Computed values

| Compound | Symmetry | Case | Method | Remark | Proportion of the vibrational mode's kinetic energy localised on the carbon of the defect | Kinetic energy fraction of the mode localized on the larger contributor of the 2 Ge neighbors at 1.93 Å from the defect C | Lower of the kinetic energy distribution (KED) fractions for the 2 germanium atoms 1.93 Å from the defect's carbon | Displacement angle θ relative to ⟨110⟩ (defect C) [°] |
|---|---|---|---|---|---|---|---|---|
| diamond-cubic Ge | Fd-3m | interstitial C, at the measured lattice, charge 0, Cs symmetry, local vibrational mode: the 2nd highest of 3 | r²SCAN | the ground state's spin is unsure | 0.92 | 0.04 | 0.04 | 1 |